Computed values

[ωB97X-D3(BJ)] precursor complex in the gas-phase ligand metathesis of Hf(CH3)3I with Al(CH3)3 giving Hf(CH3)4 and Al(CH3)2I, S = 0: Al-I internuclear distance for the bond formed in going from reactants to products = 4.70 Å, Al-I Mayer bond order (bond formed by the reaction) = 0.00